Simulation summary

When chromium cobalt nickel nitride (CrCo2NiN) in P4/mmm, tetragonal is calculated with DFT (PBEsol), the density of states within about 0.2 eV of the Fermi energy is 1.200 states/eV per atom, the spin polarisation near the Fermi level is -2.21 %, the largest local magnetic moment (spin contribution) is 1.416 μB, the magnetocrystalline anisotropy energy (positive for an easy axis) is -0.053 meV/atom, the MCA energy density (+ easy axis, − easy plane) is -0.846 MJ/m³ and the orbital magnetic moment of the most magnetic element is 0.009 μB.